Computed values

Within r²SCAN+rVV10, an ethanethiol molecule adsorbed on the clean (100) surface of TaC (molecular adsorption, coverage 0.78 nm⁻²) is found to have a shortest bond from adsorbate S to surface Ta of 2.68 Å and a largest-magnitude change in S-C bond length on adsorption (signed) of 0.012 Å.